compound; system; functional; remark; result
anatase (001) surface of TiO2, hydroxylated with 4.7 terminal OH per nm²; "band of the torsion of OH bonded to Ti (the lower in wavenumber of 2 such; 2 modes per cell), A_cell = 1.3 nm²"; r2SCAN+rVV10; "such values missed their lab check in r2SCAN+rVV10; the real surface's full reconstruction is left out"; "harmonic vibrational frequency of the band's lowest mode 506 cm-1; harmonic frequency ω of the band's highest-frequency mode 537 cm-1"
α-cristobalite SiO2(101) with 4.9 single silanols per nm²; "band of the O-H stretch of weakly hydrogen-bonded OH bonded to Si (3 modes per cell) at the reacting site after the step O-SiMe3* + Si2Cl6 → O-Si(SiCl3)Cl2* + SiMe3Cl (earlier: SiMe3(NMe2) binds at O-H and loses NMe2 as HNMe2; SiCl3 = trichlorosilyl), 1.6 nm² cell"; r2SCAN+rVV10; "such values missed their lab check in r2SCAN+rVV10; the product may have lower forms"; "harmonic vibrational frequency of the band's lowest mode 3747 cm-1; harmonic frequency ω of the band's highest-frequency mode 3760 cm-1"
(2×1)-reconstructed Si(100) surface with each dimer atom capped by a single H; "band of the antisymmetric deformation of CH3 bonded to C (mixed with the antisymmetric deformation of CH3 bonded to O; 4 modes per cell) at the reacting site after the step Si-H* + Hf(MeCp)2Me(OMe) → Si-Hf(MeCp)2(OMe)* + CH4, A_cell = 1.2 nm²"; r2SCAN+rVV10; the product may have lower forms; "harmonic vibrational frequency of the band's lowest mode 1471 cm-1; harmonic frequency ω of the band's highest-frequency mode 1492 cm-1"
AlN(10-10) with 1 ML OH atop surface Al and 1 ML H atop surface N (one per site); band of the antisymmetric deformation of CH3 bonded to Si (6 modes per cell) at the reacting site after the step O-H* + SiMe3(NMe2) → O-SiMe3* + HNMe2, A_cell = 0.9 nm²; r2SCAN+rVV10; the product may have lower forms; "harmonic vibrational frequency of the band's lowest mode 1433 cm-1; harmonic frequency ω of the band's highest-frequency mode 1466 cm-1"
β-Si3N4(0001) with surface densities of 6.0 nm⁻² for NH2 and 6.0 nm⁻² for NH; "band of the bend of NH bonded to two Si (mixed with the antisymmetric Si-N stretch of NH bonded to two Si; the higher in wavenumber of 2 such; 2 modes per cell) at the reacting site after the step N-H* + HfCl4 → N-HfCl3* + HCl, A_cell = 1.5 nm²"; r2SCAN+rVV10; "such values missed their lab check in r2SCAN+rVV10; the product may have lower forms"; "harmonic vibrational frequency of the band's lowest mode 1157 cm-1; harmonic frequency ω of the band's highest-frequency mode 1172 cm-1"
fluorinated monoclinic HfO2(-111), with 18.3 F per nm²; "band of the Hf-F stretch of F bonded to two Hf (mixed with the antisymmetric Hf-F stretch of F bonded to three Hf; the higher in wavenumber of 2 such; 9 modes per cell), A_cell = 1.3 nm²"; r2SCAN+rVV10; such values missed their lab check in r2SCAN+rVV10; "harmonic vibrational frequency of the band's lowest mode 526 cm-1; harmonic frequency ω of the band's highest-frequency mode 565 cm-1"
bare InAs(110); "band of the umbrella of CH3 bonded to N (mixed with the antisymmetric deformation of CH3 bonded to Si; 2 modes per cell) at the reacting site after the step SiMe3(NMe2) → SiMe3* + NMe2*, A_cell = 1.6 nm²"; r2SCAN+rVV10; the product may have lower forms; "harmonic vibrational frequency of the band's lowest mode 1416 cm-1; harmonic frequency ω of the band's highest-frequency mode 1441 cm-1; vibrational wavenumber (harmonic, probing field normal to the surface) 1436 cm-1; IR frequency in the harmonic approximation, with the E-field along the surface 1424 cm-1"
amorphous InGaZnO4 with 6.9 OH per nm²; band of the torsion of CH3 bonded to C (2 modes per cell) at the reacting site before the step O-SiH2(NHtBu)* + H2O → O-SiH2(OH)* + tBuNH2 (earlier: SiH2(NHtBu)2 binds at O-H and loses NHtBu as tBuNH2), 1.2 nm² cell; r2SCAN+rVV10; "such values missed their lab check in r2SCAN+rVV10; one small patch, and a learned potential made the glass"; "harmonic vibrational frequency of the band's lowest mode 304 cm-1; harmonic frequency ω of the band's highest-frequency mode 314 cm-1"
clean Ru(0001); band of the antisymmetric deformation of CH3 bonded to In (4 modes per cell) at the reacting site after the step InMe3 → InMe2* + Me*, A_cell = 1.0 nm²; r2SCAN+rVV10; "such values missed their lab check in r2SCAN+rVV10; the product may have lower forms"; "harmonic vibrational frequency of the band's lowest mode 1420 cm-1; harmonic frequency ω of the band's highest-frequency mode 1436 cm-1"
hydroxylated alpha-Al2O3 (0001) carrying 15.3 × 10¹⁴ bridging OH/cm²; band of the Al-O stretch of OH bonded to two Al and Ru (2 modes per cell) at the reacting site after the step Ru(dmbd)(CO)3 → Ru(dmbd)(CO)2* + CO (dmbd = 2,3-dimethylbutadiene), A_cell = 1.4 nm²; r2SCAN+rVV10; "such values missed their lab check in r2SCAN+rVV10; the product may have lower forms"; "harmonic vibrational frequency of the band's lowest mode 582 cm-1; harmonic frequency ω of the band's highest-frequency mode 597 cm-1"
4H-SiC(0001) with 1 ML of H atop the surface Si atoms; "band of the antisymmetric deformation of CH3 bonded to N (mixed with the umbrella of CH3 bonded to N; 12 modes per cell) at the reacting site after the step Si-H* + Hf(NMe2)4 → Si-Hf(NMe2)3* + HNMe2, A_cell = 1.0 nm²"; r2SCAN+rVV10; the product may have lower forms; "harmonic vibrational frequency of the band's lowest mode 1455 cm-1; harmonic frequency ω of the band's highest-frequency mode 1508 cm-1; vibrational wavenumber (harmonic, probing field normal to the surface) 1469 cm-1; IR frequency in the harmonic approximation, with the E-field along the surface 1478 cm-1"
Ir(111) with a (2×2) O adlayer at quarter-monolayer coverage in fcc hollows; "band of the bend of CH bonded to two C, Ir and Pt (mixed with the rock of CH2 bonded to C and Ir; the 4th highest in wavenumber of 4 such; 2 modes per cell) at the reacting site after the step Pt(MeCp)Me3 → C9H15Pt* + H* (Pt(MeCp)Me3 dissociates at a C-H bond of the ring's methyl), A_cell = 1.0 nm²"; r2SCAN+rVV10; "such values missed their lab check in r2SCAN+rVV10; the product may have lower forms"; "harmonic vibrational frequency of the band's lowest mode 771 cm-1; harmonic frequency ω of the band's highest-frequency mode 795 cm-1"
clean Rh(111); "band of the bend of CH bonded to two C and Co (mixed with the skeletal bend at CH bonded to two C and Co; the 6th highest in wavenumber of 6 such; 5 modes per cell) at the reacting site after the step CoCp(CO)2 → Co(C5H5)(CO)* + CO*, A_cell = 1.0 nm²"; r2SCAN+rVV10; "such values missed their lab check in r2SCAN+rVV10; the product may have lower forms"; "harmonic vibrational frequency of the band's lowest mode 833 cm-1; harmonic frequency ω of the band's highest-frequency mode 864 cm-1"